Computed values

- 4H-silicon carbide (space group P63mc, hexagonal), interstitial Ag atom, net spin 1 μB at charge +2 and 0 μB at charge +1, in a metastable form at charge +1: DD-r2SCAN (remark: such values missed their lab check) vertical emission energy for radiative capture of an electron by the defect in charge state +2 2.45 eV, vertical absorption energy for exciting an electron from the defect at charge +1 to the conduction band 3.07 eV, vertical emission energy for radiative hole capture at charge state +1 0.43 eV, vertical optical ionization energy, hole to the valence band, initial charge state +2 1.05 eV
- amorphous In-Ga mixed oxide with a molar In-to-Ga ratio of 3:1, O atom (bonded to 3 In and 1 Ga; 3.33 Å from the defect) at an O vacancy (charge +2; the missing O was bonded to 3 In and 1 Ga; nearest metals Ga at 1.9 Å, In at 2.3 Å, In at 2.5 Å, In at 2.5 Å and In at 3.4 Å): r2SCAN (remark: such values missed their lab check; a learned potential made the glass; includes a lasting rearrangement of the glass) NQCC C_Q for ¹⁷O 2.38 MHz, asymmetry parameter of the nuclear quadrupole interaction 0.75
- amorphous 5:1:6 indium-gallium-zinc oxide, H atom (neighbours Ga at 1.61 Å (which has 3 O), Zn at 1.72 Å (3 O); nearest O at 2.68 and 2.80 Å) at an O vacancy holding two H (charge 0; as two H on metals; the missing O was bonded to 1 In, 1 Ga and 1 Zn; nearest metals Zn at 1.9 Å, Ga at 1.9 Å, In at 2.3 Å, Zn at 3.4 Å and Zn at 3.5 Å): LAK on r2SCAN geometries (remark: such values missed their lab check, which had only other elements; a learned potential made the glass) ²H quadrupole coupling constant C_Q 0.087 MHz, asymmetry parameter of the nuclear quadrupole interaction 0.19
- MeOH adsorbed on fluorinated monoclinic HfO2(001), with 7.6 bridging F per nm², coverage 0.95 per nm², intact: rev-vdW-DF2//r2SCAN+rVV10 (remark: not checked against measurements; one of several forms of this termination; the surface is metastable, as it has a lower form) adsorption energy, negative when adsorption is favourable -1.35 eV
- clean RuAl(110), Si atom (bonded to 2 N and 2 C) of intact adsorbed SiMe2(NMe2)2, coverage 1.00 per nm²: r2SCAN ΔSCF on r2SCAN+rVV10 geometries (remark: not checked against measurements; the hole is probably overscreened in this small cell) core-level Si 2p3/2 binding-energy shift (relative to Si bonded to 2 N and 2 C in gaseous SiMe2(NMe2)2, after adding the adsorbate-free surface's work function) 0.69 eV, final-state (screening) part of the Si 2p3/2 shift (relative to Si bonded to 2 N and 2 C in gaseous SiMe2(NMe2)2, after adding the adsorbate-free surface's work function) -1.84 eV
- the gas-phase reaction SeH(hmds) → Se + SiMe3(NHSiMe3), hmds: bis(trimethylsilyl)amido: ωB97M(2)//PBE0-D3(BJ) (remark: not checked against measurements) heat of reaction at 298 K (ΔH, negative if exothermic) 113.9 kJ mol⁻¹
- pair of neutral Rb and Tc atoms in vacuum, lowest electronic state found, head-on collision, by centre-of-mass energy: scalar-relativistic CCSD(T) (remark: not checked against measurements) minimum approach distance at an energy of 3 eV 2.010 Å, minimum approach distance at an energy of 10 eV 1.702 Å, minimum approach distance at an energy of 30 eV 1.443 Å, minimum approach distance at an energy of 100 eV 1.153 Å, minimum approach distance at an energy of 300 eV 0.907 Å, minimum approach distance at an energy of 1000 eV 0.650 Å
- amorphous In-Zn mixed oxide with a molar In-to-Zn ratio of 2:1, Zn atom (with a share of the trapped electrons; neighbours O at 1.98, 2.00 and 2.09 Å; nearest metal In at 2.58 Å; 1.82 Å from the defect) at an O vacancy (charge 0; the missing O was bonded to 3 In and 1 Zn; nearest metals In at 1.7 Å, Zn at 1.8 Å, In at 2.2 Å, In at 3.0 Å and In at 3.3 Å): r2SCAN (remark: a learned potential made the glass; it may ionize in a larger cell) excess s-electron population in the atomic sphere over that of the same atom in the absence of the defect 0.06
- gas-phase dissociative ionization e⁻ + CuCp(NH3) → Cu(NH3)⁺ + Cp + 2 e⁻: B2GP-PLYP-D3(BJ)//ωB97X-D3(BJ) (remark: not checked against measurements) 0 K thermochemical threshold energy 9.11 eV
- gas-phase dissociation AlMe2(CH2Ph)⁻ → AlMe(CH2Ph)⁻ + CH3: ωB97M-V//ωB97X-D3(BJ) (remark: not checked against measurements) D(0 K) 2.48 eV
- amorphous Si3N4 with 4.3 NH2 and 4.3 NH per nm², reaction [C2H3O2]* + MoO2Cl2 → Cl* + [C2H3O2]MoO2Cl at a full inhibitor layer of acetic acid (bound by AcOH + NH2* → C2H3O2* + NH3; 4.3 per nm²), 1.16 nm² cell: rev-vdW-DF2//r2SCAN+rVV10 (remark: not checked against measurements; its edge-sharing tetrahedra may be unusually reactive; one patch of a glass that a learned potential made; the slab has a lower form) ΔE, separated reactants → separated products 0.38 eV
- gas-phase reaction WCl6 + SiH4 → WHCl5 + SiH3Cl: ωB97M(2)//PBE0-D3(BJ) (remark: not checked against measurements) heat of reaction at 298 K (ΔH, negative if exothermic) -3.8 kJ mol⁻¹
- Ir (space group Fm-3m), Cu-C pair (Cu on Ir's site and interstitial C), 108-site supercell, 4.33 Å apart, sharing 1 host neighbour, C beside 6 Ir: r2SCAN (remark: not checked against measurements) binding energy (positive for attraction) 0.063 eV
- hydroxyl-covered (0001) face of alpha-Al2O3 bearing 15.3 bridged OH groups per square nanometre, surface O atom (bonded to Al, and to Si of the adsorbate; accepting an H bond from O; 0.3 Å above the adsorbate-free surface's top heavy atom) beside the adsorbed product of the step O-H* + SiCl4 → O-SiCl3* + HCl, coverage 0.73 per nm²: r2SCAN+rVV10 (remark: the product may have lower forms) O-Al bond distance 1.89 Å, oxygen–silicon bond distance to the adsorbate 1.58 Å, accepted H-bond length (H···acceptor, O donor) 2.30 Å
- pair of neutral Be and La atoms in vacuum, lowest electronic state found, head-on collision, by centre-of-mass energy: scalar-relativistic PBE0 (remark: not checked against measurements) minimum approach distance at an energy of 1000 eV 0.3834 Å, minimum approach distance at an energy of 3000 eV 0.2389 Å
- gaseous [B(NCO)3]2: PBE0-D3(BJ) μ 0.11 D, HOMO eigenvalue -9.14 eV, theoretical E_LUMO − E_HOMO 7.10 eV, zero-point vibrational correction 246.5 kJ mol⁻¹, standard molar entropy at 298 K 631 J/(mol K), harmonic vibrational frequency of the most intense IR band 2368 cm^-1
- nickel monosilicide (NiSi) (space group Pnma, orthorhombic), Ti atom occupying a Ni lattice site: optB86b-vdW on r2SCAN geometries (remark: not checked against measurements) Ti impurity formation energy, referenced to bulk Ti and bulk Ni 1.24 eV
- HN(CH3)2* → N(CH3)2* + H* on Si-terminated TiSi(210) (b < c < a): harmonic transition-state theory on optB88-vdW//rev-vdW-DF2 (remark: the same calculation in rev-vdW-DF2 missed its lab check on barriers) log10 of the forward rate coefficient in s⁻¹ at 200 °C 3.8, log10 of the forward rate coefficient in s⁻¹ at 300 °C 5.6, log10 of the forward rate coefficient in s⁻¹ at 400 °C 6.8, lg(k_rev/s⁻¹) at 300 °C, site-normalised, unit coverages 7.8, log10 of the fraction of gas-phase collisions with the surface that lead to reaction at 300 °C -0.1
- substitutional P at the Co site 1.9 Å below the Co/Si-terminated CoSi2(110) surface: rev-vdW-DF2 (remark: this method missed its lab check on pure metals) substitution energy of P for Co (P referenced to gas-phase PH3 minus 3/2 H2, Co to ferromagnetic bulk Co) 1.15 eV, segregation energy ΔE_seg referenced to a like site 3.8 Å beneath the surface (negative values favour this site) -0.20 eV
- oxygen interstitial (O_i) in amorphous In-Zn oxide with In:Zn = 1:2, at a site where it rests at charge 0 as a peroxide ion, with O bonded to Zn at 2.00 Å, Zn at 2.07 Å, In at 2.24 Å, and O bonded to In at 2.19 Å, In at 2.51 Å, Fermi level at the conduction band minimum, against ½O2: HISS (remark: a learned potential made the glass; not checked against measurements, and a related check on crystals missed; a single hole may be bound too weakly; one site in one model; a lower form of another sort isn't counted) energy of formation for charge state -1 0.08 eV
- aqueous-phase [Sn(NH3)2(H2O)2]2+, distorted seesaw, singlet: B3LYP-D4/C-PCM with no outer waters Sn–NH3 bond length 2.311 Å, d_min(Sn–OH2) 2.481 Å, maximum Sn–O(water) bond length 2.503 Å
- non-crystalline InGaZnO4 formed by cooling at 3 kelvin per picosecond, nearest metal to an H on metal at an O vacancy holding two H (charge 0): LAK ΔSCF on r2SCAN geometries (remark: not checked against measurements; a learned potential made the glass; some sites include a lasting rearrangement of the glass) Ga 2p XPS binding-energy shift from the element's average in the defect-free film (mean over 5 Ga-occupied sites) -0.02 eV, Ga 2p BE shift vs. the defect-free film's Ga mean (lowest of 5 Ga sites) -0.25 eV, highest gallium 2p binding-energy shift among the 5 sites occupied by gallium, with that element's mean in the defect-free film taken as zero 0.20 eV, site-to-site variation (1σ) in the Ga 2p core-level shift across the 5 sites where the atom in question is Ga 0.16 eV, In 3d XPS binding-energy shift from the element's average in the defect-free film (mean over 5 In-occupied sites) -0.01 eV, In 3d BE shift vs. the defect-free film's In mean (lowest of 5 In sites) -0.31 eV
- gas-phase ion-pair formation e⁻ + S2 → S⁺ + S⁻ + e⁻, parent molecule: disulfur: ωB97M-V//ωB97X-D3(BJ) (remark: not checked against measurements) 0 K thermochemical threshold energy 12.75 eV
- amorphous SiO2 with 4.1 OH per nm², reaction O-H* + Hf(MeCp)2Me2 → O-Hf(MeCp)2Me* + CH4 (Hf(MeCp)2Me2 = dimethylbis(methylcyclopentadienyl)hafnium) at a full inhibitor layer of bis(dimethylamino)dimethylsilane (bound by SiMe2(NMe2)2 + H* → SiC4H12N* + C2H7N; 2.1 per nm²), less one molecule per cell,, 1.45 nm² cell, gas at 10 Pa: transition-state theory on optB88-vdW//r2SCAN+rVV10 (remark: not checked against measurements; one patch of a glass that a learned potential made; the reference layer relaxed to a lower form; the slab has a lower form; with estimated vibrations) kB T² d ln k/dT for the reaction from the adsorbed state at 250 °C 0.87 eV, log10 of the first-order rate constant for reaction of the adsorbed species, in s⁻¹, at 250 °C 3.5, log10 of the reverse rate constant in s⁻¹ at 250 °C -9.1, log10 of the reactive uptake coefficient at 250 °C -4.1